Computed values

Q: What does LAK on r2SCAN geometries give for a Zn atom (bonded to 4 O at 1.90 to 2.17 Å) in amorphous indium gallium zinc oxide with an atomic ratio of In:Ga:Zn = 2:1:2 (defect-free, quenched sample 7) (remark: such values missed their lab check; a learned potential made the glass)?
A: The quadrupole coupling C_Q of ⁶⁷Zn is 21.0 MHz.

Q: What does r2SCAN meta-GGA give for a Zn atom (bonded to 4 O; to 5 O without the defect; 2.32 Å from the defect) at an O vacancy holding one H (charge +1; as H on metal; the missing O was bonded to 1 In and 3 Zn; nearest metals Zn at 2.0 Å, In at 2.2 Å, Zn at 2.3 Å, In at 3.0 Å and Zn at 3.1 Å) in a-InZnO (In:Zn = 1:1) (remark: such values missed their lab check; a learned potential made the glass; includes a lasting rearrangement of the glass)?
A: The quadrupole coupling C_Q of ⁶⁷Zn is 25.8 MHz and the field-gradient asymmetry η is 0.75.

Task: estimate the r2SCAN meta-GGA result for a Zn atom (bonded to 4 O; 2.98 Å from the defect) at interstitial H (charge +1; as a hydroxyl; nearest metals Zn at 2.4 Å, Zn at 2.6 Å, In at 2.7 Å, In at 2.9 Å and In at 2.9 Å) in a-InZnO (In:Zn = 2:1) (remark: such values missed their lab check; a learned potential made the glass).
Answer: quadrupole coupling C_Q of ⁶⁷Zn -23.1 MHz and field-gradient asymmetry η 0.17

Q: What does r2SCAN meta-GGA give for a Zn atom (bonded to 4 O; to 5 O without the defect; 2.55 Å from the defect) at an O vacancy (charge +2; the missing O was bonded to 2 In and 2 Zn; nearest metals Zn at 2.2 Å, In at 2.2 Å, Zn at 2.6 Å, In at 2.6 Å and Ga at 3.3 Å) in amorphous In-Ga-Zn oxide (In:Ga:Zn = 5:1:6) (remark: such values missed their lab check; a learned potential made the glass)?
A: The quadrupole coupling C_Q of ⁶⁷Zn is 13.3 MHz and the field-gradient asymmetry η is 0.75.

Task: estimate the HSE06 on r2SCAN geometries result for a Zn atom (bonded to 4 O; 3.10 Å from the defect) at an O vacancy with one H 2.2 Å away (charge -1; as H on metal; the missing O was bonded to 1 In and 2 Ga; the metals nearest to the vacant site are Ga at 1.0 Å, Ga at 1.8 Å, In at 2.7 Å, In at 3.0 Å and Zn at 3.4 Å) in amorphous indium gallium zinc oxide with an atomic ratio of In:Ga:Zn = 2:1:1 (remark: such values missed their lab check; a learned potential made the glass; metals trap two of the electrons, and in HSE06 such forms are almost never as stable as charge +1).
Answer: quadrupole coupling C_Q of ⁶⁷Zn 37.6 MHz

Q: What does r2SCAN meta-GGA give for a Zn atom (bonded to 5 O; to 4 O without the defect; 3.47 Å from the defect) at an O vacancy holding one H (charge +1; as H on metal; the missing O was bonded to 2 Ga and 1 Zn; nearest metals Ga at 1.6 Å, Zn at 2.6 Å, Ga at 2.7 Å, Ga at 2.9 Å and Ga at 3.1 Å) in amorphous In-Ga-Zn oxide (In:Ga:Zn = 1:2:1) (remark: such values missed their lab check; a learned potential made the glass)?
A: The quadrupole coupling C_Q of ⁶⁷Zn is -39.5 MHz and the field-gradient asymmetry η is 0.09.

Q: What does r2SCAN meta-GGA give for a Zn atom (bonded to 5 O; 3.62 Å from the defect) at an O vacancy holding one H (charge -1; as H on metal; the missing O was bonded to 2 Ga and 1 Zn; nearest metals Ga at 1.4 Å, Zn at 1.8 Å, Ga at 2.2 Å, Ga at 3.1 Å and Ga at 3.2 Å) in a-GaZnO (Ga:Zn = 2:1) (remark: such values missed their lab check; a learned potential made the glass; metals trap two of the electrons; the sign means little, as η is near 1)?
A: The quadrupole coupling C_Q of ⁶⁷Zn is -17.7 MHz and the field-gradient asymmetry η is 0.90.

Task: estimate the r2SCAN meta-GGA result for a Zn atom (bonded to 4 O; 3.37 Å from the defect) at an O vacancy (charge +2; the missing O was bonded to 1 In and 2 Zn; nearest metals In at 2.1 Å, Zn at 2.3 Å, Zn at 2.4 Å, Zn at 3.1 Å and Zn at 3.1 Å) in amorphous In-Zn oxide (In:Zn = 1:5) (remark: such values missed their lab check; a learned potential made the glass; the sign means little, as η is near 1).
Answer: quadrupole coupling C_Q of ⁶⁷Zn -13.3 MHz and field-gradient asymmetry η 0.92

Q: What does r2SCAN meta-GGA give for a Zn atom (with a share of the trapped electrons; neighbours O at 1.94 and 1.94 Å; nearest metal Ga at 2.47 Å; 1.29 Å from the defect) at an O vacancy (charge 0; the missing O was bonded to 1 Ga and 2 Zn; nearest metals Zn at 1.3 Å, Ga at 1.6 Å, Zn at 2.2 Å, Zn at 3.4 Å and Ga at 3.4 Å) in a-GaZnO (Ga:Zn = 1:2) (remark: such values missed their lab check; a learned potential made the glass)?
A: The quadrupole coupling C_Q of ⁶⁷Zn is 41.8 MHz and the field-gradient asymmetry η is 0.34.

Task: estimate the LAK on r2SCAN geometries result for a Zn atom (bonded to 4 O; 3.15 Å from the defect) at an O vacancy (charge 0; the missing O was bonded to 4 Zn; nearest metals Zn at 1.6 Å, Zn at 1.8 Å, Zn at 1.8 Å, Zn at 2.9 Å and Zn at 3.1 Å) in amorphous indium gallium zinc oxide with an atomic ratio of In:Ga:Zn = 1:3:6 (remark: such values missed their lab check; a learned potential made the glass).
Answer: quadrupole coupling C_Q of ⁶⁷Zn 18.5 MHz

Q: What does HSE06 on r2SCAN geometries give for a Zn atom (neighbours O at 1.84, 1.86 and 1.95 Å; nearest metal Zn at 2.91 Å; 2.44 Å from the defect) at interstitial H (charge +1; as a hydroxyl; nearest metals Zn at 2.3 Å, Zn at 2.4 Å, In at 2.6 Å, In at 2.8 Å and In at 2.9 Å) in a-InZnO (In:Zn = 1:3) (remark: such values missed their lab check; a learned potential made the glass)?
A: The quadrupole coupling C_Q of ⁶⁷Zn is 57.2 MHz and the field-gradient asymmetry η is 0.41.

Task: estimate the HSE06 on r2SCAN geometries result for a Zn atom (bonded to 4 O; 3.36 Å from the defect) at interstitial H (charge -1; as H on metal; nearest metals In at 1.8 Å, In at 2.0 Å, Zn at 2.5 Å, Zn at 2.7 Å and In at 2.9 Å) in amorphous indium gallium zinc oxide with an atomic ratio of In:Ga:Zn = 5:1:3 (remark: such values missed their lab check; a learned potential made the glass; usually not the lowest form at this charge).
Answer: quadrupole coupling C_Q of ⁶⁷Zn -22.5 MHz

Task: estimate the HSE06 on r2SCAN geometries result for a Zn atom (bonded to 4 O; 2.65 Å from the defect) at an O vacancy (charge +2; the missing O was bonded to 5 Zn; nearest metals Zn at 2.3 Å, Zn at 2.3 Å, Zn at 2.4 Å, Zn at 2.6 Å and Zn at 2.7 Å) in amorphous Ga-Zn oxide (Ga:Zn = 1:5) (remark: such values missed their lab check; a learned potential made the glass; includes a lasting rearrangement of the glass).
Answer: quadrupole coupling C_Q of ⁶⁷Zn 26.5 MHz

Task: estimate the LAK on r2SCAN geometries result for a Zn atom (bonded to 4 O; 3.96 Å from the defect) at an O vacancy holding one H (charge +1; as H on metal; the missing O was bonded to 2 Ga and 2 Zn; nearest metals Ga at 1.8 Å, Ga at 2.1 Å, Zn at 2.4 Å, Zn at 2.4 Å and Zn at 3.5 Å) in amorphous Ga-Zn oxide (Ga:Zn = 1:1) (remark: such values missed their lab check; a learned potential made the glass).
Answer: quadrupole coupling C_Q of ⁶⁷Zn 13.7 MHz

Q: What does LAK on r2SCAN geometries give for a Zn atom (bonded to 4 O and 1 H; to 4 O without the defect; 1.73 Å from the defect) at an O vacancy holding one H (charge -1; as H on metal; the missing O was bonded to 1 In, 1 Ga and 1 Zn; nearest metals Zn at 1.7 Å, In at 2.0 Å, Ga at 2.6 Å, Ga at 3.4 Å and Ga at 3.6 Å) in InGaZnO4 (amorphous, quench rate = 3 K/ps) (remark: such values missed their lab check; a learned potential made the glass; metals trap two of the electrons, and in HSE06 such forms are almost never as stable as charge +1)?
A: The quadrupole coupling C_Q of ⁶⁷Zn is 19.1 MHz.

Q: What does r2SCAN meta-GGA give for a Zn atom (bonded to 4 O; to 5 O without the defect; 2.41 Å from the defect) at interstitial H (charge +1; as a hydroxyl; nearest metals Zn at 2.4 Å, Zn at 2.5 Å, Zn at 2.5 Å, Zn at 2.7 Å and In at 3.2 Å) in amorphous indium gallium zinc oxide with an atomic ratio of In:Ga:Zn = 1:1:4 (remark: such values missed their lab check; a learned potential made the glass)?
A: The quadrupole coupling C_Q of ⁶⁷Zn is -21.0 MHz and the field-gradient asymmetry η is 0.57.